Computed values

Compound	Case	Theory	Remark	Result
Pd_2/C54-TiSi$_2$(001) (bare)	lowest-energy configuration found, surface reaction allowed	DFT (PBEsol)	the same calculation in r2SCAN+rVV10 missed its lab check; may include a change of the surface itself; it reacts with the surface, and a lower structure may well be missing; the thin slab distorts; the surface is metastable, as it has a lower form	energy gain per atom on clustering of isolated adatoms (positive if clustering is favorable) -0.27 eV; excess energy per atom relative to the bulk metal -0.73 eV; E$_b$ = (E$_{slab}$ + n E$_{atom}$ − E$_{cluster}$/slab)/n 5.17 eV
the reaction HI* → H* + I* on Al/Ni-terminated NiAl(110) precovered with 7.5 I per nm²	0.94 nm² cell	harmonic transition-state theory on optB88-vdW//rev-vdW-DF2	the same calculation in rev-vdW-DF2 missed its lab check on clean surfaces' barriers; the barrier may be too high, as the path starts above the reactants' lowest state; the layer rearranges into a higher form than its reference, and a lower one may exist	log10 of the forward rate constant in s⁻¹ at 200 °C 6.8; log10 of the forward rate constant in s⁻¹ at 300 °C 7.8; log10 of the forward rate constant in s⁻¹ at 400 °C 8.6; log₁₀ of the reaction probability per gas-surface collision at 300 °C, without blocking by the layer -4.0